Computed values

crystal & space group & system & theory & remark & result \\
\hline
amorphous HfO2 with 6.7 OH per nm², then modified (added HCl: 0.8 per nm²) & - & recoil ejection of Cl from the surface, Cl recoil perpendicular to and away from the surface, site 1.27 Å below the outermost atom, 1 Cl–Hf surface bond, cell area 1.19 nm², 0 K & r2SCAN molecular dynamics & not checked against measurements; it probably comes clear as an ion, and the cost of making it neutral is counted; a learned potential made the glass & estimated outward kinetic energy of the ejected Cl atom after a recoil of 6.928 eV 0.40 eV \\
cubic diamond (C) & - & Mg_C–O_C complex, charge 0, spin 1, about Cs symmetry, nucleus: C with 3 C at 1.49 to 1.50 Å and 1 Mg at 2.01 Å, 4.31 Å from the atom with the most spin & PBEsol on HSE06 geometries & the ground state is unsure & isotropic HFCC for ¹³C 38.0 MHz; dipolar part of the ¹³C hyperfine interaction, (A∥ − A_iso)/2 20.4 MHz; local spin population from Voronoi analysis 0.349 electrons \\
NbSi2 & P6222 & interstitial Ru & DFT-r2SCAN & - & Ru Bader charge -2.36 e; μ(Ru) 0 μ_B; V_rel 21.2 Å3; closest Ru-Si contact 2.21 angstrom; closest Ru-Nb contact 2.73 angstrom \\
Si2N2O & Cmc21 & N on O's site next to O on N's site, charge -1, spin 1/2, about C1 symmetry & r2SCAN on HSE06 geometries & this charge is never the stable one & total nitrogen spin population 0.21 electrons; total oxygen spin population 0.14 electrons; total silicon spin population 0.65 electrons \\
NH3* → NH2* + H* on Ru(0001) precovered with 9.8 CO/nm² & - & supercell area of 1.02 nm² & optB88-vdW//rev-vdW-DF2 & the same calculation in rev-vdW-DF2 missed its lab check on clean surfaces' barriers & activation energy from the adsorbed reactant 1.74 eV; E_a,rev (from separately adsorbed products) 1.24 eV; ΔE_a,app (covered − clean), with gas-phase reference states -0.05 eV \\
w-AlN & - & Ta_Al defect, charge +1, spin 1/2, about Cs symmetry, nucleus: Al with 4 N at 1.86 to 1.90 Å, 3.2 Å from the atom with the most spin, mean of 2 alike & DFT-HSE06 & the isotropic part lacks core polarization & a_iso(²⁷Al) 21.7 MHz; b(²⁷Al) = (A_∥ − A_iso)/2 1.69 MHz \\
short-circuited Mo(110)/HfO2(001)/Mo(110) capacitor with a polar Pca2_1 film & - & 8 cation planes thick, bcc Mo strained to fit the film, abrupt single-domain model, polarization counted from cubic fluorite, with 1 O removed for each outermost cation at its top interface, polarized toward the top interface & PBEsol on r2SCAN+rVV10 geometries & not checked against measurements & change in electron barrier height at the top interface relative to the stoichiometric interface -1.55 eV \\
gas-phase dissociation Mo(NtBu)Cl → Mo(NtBu) + Cl & - & - & CCSD(T)//ωB97X-D3(BJ) & not checked against measurements; some of this molecule's thresholds have a large triples correction; a ground state's spin is unsure; spin-contaminated & energy required to break the bond at T = 0 K 4.95 eV \\
α-cristobalite SiO2(101) surface with 4.9 single silanol groups per nm² & - & band of the bend of OH bonded to Al and Hf (one mode per cell) at the reacting site after the step Hf-O-H* + AlMe3 → Hf-O-AlMe2* + CH4 (earlier: HfCl4 binds at O-H and loses Cl as HCl, then H2O replaces the grafted group's Cl with OH, releasing HCl (three times)), 1.6 nm² surface cell & DFT-PBEsol & such values missed their lab check in r2SCAN+rVV10; the product may have lower forms & harmonic wavenumber 770 cm⁻¹ \\
gas-phase ligand exchange Ti(N(CH3)2)3Cp + AlH3 → TiH(N(CH3)2)3 + AlH2Cp & - & - & transition-state theory with Eckart tunneling on PBE0-D3(BJ)//ωB97X-D3(BJ) & not checked against measurements & log10 rate constant (cm3 molecule-1 s-1, 100 °C, high-P limit) -15.3; log10 rate constant (cm3 molecule-1 s-1, 200 °C, high-P limit) -14.8; log10 rate constant (cm3 molecule-1 s-1, 300 °C, high-P limit) -14.7; log10 rate constant (cm3 molecule-1 s-1, 400 °C, high-P limit) -14.6 \\
amorphous In-Ga-Zn oxide (In:Ga:Zn = 3:2:1) & - & Ga atom (bonded to 4 O; 3.23 Å from the defect) at an O vacancy holding one H (charge +1; as H on metal; the missing O was bonded to 1 In, 1 Ga and 1 Zn; nearest metals Ga at 1.7 Å, In at 2.0 Å, Zn at 3.2 Å, Ga at 3.2 Å and In at 3.7 Å) & LAK on r2SCAN geometries & such values missed their lab check; a learned potential made the glass; includes a lasting rearrangement of the glass & ⁷¹Ga QCC (C_Q) 16.8 MHz \\
hydroxylated (0001) surface of α-Al2O3 with a bridging OH density of 15.3 nm⁻² & - & C atom (in a molecule with no bond to the surface; bonded to 2 C; one of 2 alike) of intact adsorbed 3-hexyne, 0.73 nm⁻² coverage & r2SCAN ΔSCF on r2SCAN+rVV10 geometries & - & C 1s BE (vs. E_vac of the adsorbate-free surface, one-point calibration to experiment) 289.11 eV \\
step in which adsorbed Al(CH3)2Cl and adsorbed NiCl2 react to give adsorbed Al(CH3)2Cl2 and adsorbed NiCl on Al-terminated NiAl(100) & - & - & r2SCAN+rVV10//rev-vdW-DF2 & this method puts whole depositions too far uphill & reaction energy with each species adsorbed separately 0.48 eV \\
gaseous LaCl3(SMe2) & - & name: trichloro(dimethyl sulfide)lanthanum & binary-encounter-Bethe (BEB) theory on G0W0 levels//ωB97X-D3(BJ) & not checked against measurements & total electron-impact ionization cross section at 100 eV 24.7 Å²; total electron-impact ionization cross section at 200 eV 18.9 Å²; total electron-impact ionization cross section at 500 eV 10.7 Å²; total electron-impact ionization cross section at 1000 eV 6.42 Å² \\
SiHCl3 adsorbate on the Si-terminated (011) surface of IrSi (axis setting b < a < c) precovered with 5.1 F atoms per nm² & - & supercell area of 1.57 nm² & RPBE//rev-vdW-DF2 & the same calculation in rev-vdW-DF2 missed its lab check on clean surfaces & surface binding energy of the adsorbate, E_b (negative if bound) 0.44 eV; weakening of adsorption relative to the clean surface (positive if weaker) 0.19 eV \\
cubic AlRh & Pm-3m & Si randomly substituted for Al, concentration 24% on the aluminum sublattice, 11.8 per 100 sites overall & DFT-PBEsol & a cell changed shape, which a film might not allow & mass density 8.28 g cm⁻³; ΔV/V_0 vs. the defect-free crystal with equal site count (uncertainty ≥ 0.5 percentage points) -0.5 % \\
amorphous InGaZnO4 surface carrying 6.9 × 10¹⁴ OH/cm² & - & band of the bend of OH bonded to two Zn (the lower in wavenumber of 2 such; one mode per cell) at the reacting site after the step O-H* + O-AlMe2* → (O)2AlMe* + CH4 (earlier: AlMe3 monomer binds at O-H and loses Me as CH4), 1.2 nm² surface cell & r2SCAN+rVV10 & not checked against measurements; one small patch, and a learned potential made the glass; noisy force constants; the product may have lower forms & I_IR per cell (E ⊥ surface) 0.1 km/mol \\
rutile TiO2 & - & Fe_Ti defect, total magnetization (μB): 5 for q = -1, 4 for q = -2 & DFT-HSE06 & the carrier changes its orbital on the way; depends on the cell's size; the host also self-traps holes; such barriers missed their lab check, and real ones can be far lower & classical hole-capture energy barrier from the crossing of the configuration-coordinate curves, initial charge -2 0.99 eV; Marcus barrier for hole capture in charge state -2 0.90 eV \\
the reaction Ti(C6H6)2(g) + SiCl4(g) + 2 H2(g) → TiSi(s) + 2 C6H6(g) + 4 HCl(g) & - & - & optB88-vdW//rev-vdW-DF2 & this method missed its lab check, putting depositions too far uphill & ΔE_el for the reaction 1.71 eV; ΔG_rxn (200 °C, each gas at 1 bar) 0.30 eV; ΔG_rxn (300 °C, each gas at 1 bar) 0.00 eV; ΔG_rxn (400 °C, each gas at 1 bar) -0.30 eV \\
hydroxylated monoclinic ZrO2(-111), with 4.5 bridging OH per nm² & - & reaction O-H* + Zr(OtBu)4 → O-Zr(OtBu)3* + tBuOH (first ligand exchange), 1.33 nm² cell & transition-state theory on r2SCAN+rVV10 & this method missed its lab check on barriers; the products lie above the transition state & log_10 k(100 °C) for barrier crossing by the adsorbed reactant (k in s⁻¹) 2.4; log_10 k(200 °C) for barrier crossing by the adsorbed reactant (k in s⁻¹) 4.5; log_10 k(300 °C) for barrier crossing by the adsorbed reactant (k in s⁻¹) 5.9; log_10 k(400 °C) for barrier crossing by the adsorbed reactant (k in s⁻¹) 6.8 \\
a-InZnO (In:Zn = 5:1) & - & O atom (bonded to 4 In; 3.35 Å from the defect) at an O vacancy (charge 0; the missing O was bonded to 1 In and 2 Zn; nearest metals Zn at 1.6 Å, Zn at 1.6 Å, In at 1.8 Å, In at 3.1 Å and In at 3.6 Å) & LAK on r2SCAN geometries & such values missed their lab check; a learned potential made the glass & C_Q(¹⁷O) 2.23 MHz \\
3C-SiC (F-43m) with Ti on 6.25% of the Si sites (3.0×10²¹ cm⁻³) & - & periodic array of neutral dopants, at the undoped r2SCAN lattice, site symmetry -43m & DFT-r2SCAN & not checked against measurements & interatomic distance from Ti averaged over its first nearest neighbors (1NN) 1.998 angstrom; off-centre displacement of titanium 0.00 angstrom; average nearest-neighbor distance of the replaced atom in the undoped crystal 1.887 angstrom \\
gas-phase reaction Ag(guan) → Ag + guan & - & guan: N,N'-diisopropyl-2-dimethylamidoguanidinato & CCSD(T)//PBE0-D3(BJ) & not checked against measurements; the program warned about an electronic state & BDE at 298 K 199.0 kJ mol⁻¹ \\
Pt(111)-(2×2)-O, with O at 0.25 ML in fcc hollows & - & etch step *Pt + *OH + HCl(g) → *Pt-Cl + H2O(g) (HCl turning OH into H2O; once the site has reacted with 1 HCl), 1.07 nm² supercell & r2SCAN+rVV10 & its electronic state is in doubt & ZPE contribution to the adsorption energy of the unreacted adsorbed state 0.05 eV; ZPE(separated products) − ZPE(separated reactants) 0.05 eV \\
a-InGaO (In:Ga = 1:2) & - & O atom (bonded to 3 Ga; 2.35 Å from the defect) at an O vacancy (charge 0; the missing O was bonded to 2 Ga; nearest metals Ga at 1.6 Å, Ga at 1.7 Å, Ga at 2.6 Å, In at 3.3 Å and In at 3.5 Å) & LAK on r2SCAN geometries & such values missed their lab check; a learned potential made the glass & C_Q(¹⁷O) 3.97 MHz \\
4H-SiC & - & vanadium atom occupying a Si lattice site complexed with a vacant C site, hh configuration (C at an h site, Si at an h site), magnetic moment 1 μB in charge state 0 and 0 μB in charge state -1 & DFT-HSE06 & the spin is unsure; a lower electronic state was found; such energies were too low in their lab check & vertical emission energy for radiative electron capture at charge state 0 0.78 eV; vertical optical ionization energy, electron to the conduction band, initial charge state -1 2.02 eV; vertical optical emission energy, defect to valence band, charge -1 before capture 1.12 eV; vertical photoionisation energy for hole release from charge state 0 2.36 eV \\
atomic S on the ferromagnetically ordered Ni(111) surface & - & lowest-energy site at a coverage of 2.1 S/nm² & BEEF-vdW on rescaled rev-vdW-DF2 geometries & the same calculation in rev-vdW-DF2 missed its lab check on pure metals & S adsorption energy E_ads referenced to gas-phase H2S minus H2 (negative values are exothermic) -1.85 eV \\
SiH3SiH2 adsorbed on Si-terminated tetragonal MoSi2(112) precovered with 3.6 (Cp) per nm² & - & supercell area of 1.65 nm² & rev-vdW-DF2 & this method missed its lab check on clean surfaces; the search may have missed a lower arrangement of the layer & E_f (vs. SiH4(g), H2(g)) 0.11 eV \\
2H-MoTe2 & P63/mmc & Ge on Mo's site & DFT-HSE06 & not converged with the cell's size & charge-state transition level (+/0) referenced to the VBM 0.25 eV; charge-state transition level (+/0) under the CBM 0.95 eV; charge-state transition level (0/-) referenced to the VBM 0.63 eV; charge-state transition level (0/-) under the CBM 0.57 eV \\
In-Ga-Zn oxide (amorphous, 1:3:6 metal atomic ratio) & - & Zn atom (bonded to 4 O at 1.94 to 2.11 Å), quenched sample no. 8, free of defects & LAK on r2SCAN geometries & such values missed their lab check; a learned potential made the glass & ⁶⁷Zn quadrupole coupling constant (C_Q) -24.2 MHz \\
near-interfacial O_i defect in an a-HfO2/a-Al2O3 stack & - & d = 5.1 Å from interface 2 into a-Al2O3, bonding: 2 O (q = +2), 3 Al (q = -2) & DFT-HSE06 & one site in one model; a metastable level; the glass itself may hold the carrier; the defect moves or rebonds away from this site; its depth differs with its charge; this method missed its lab check & E_t − E_v (+1/0), a-HfO2 0.54 eV; E_C − E_t (+1/0, a-HfO2) 5.02 eV; E_t − E_v (+1/0), a-Al2O3 0.40 eV; E_C − E_t (+1/0, a-Al2O3) 5.03 eV \\
cubic Mo & Im-3m & Sn randomly substituted for Mo, concentration of 3.0 per 100 host sites & LDA on PBEsol geometries & - & density of states at the Fermi level 0.57 states/(eV atom) \\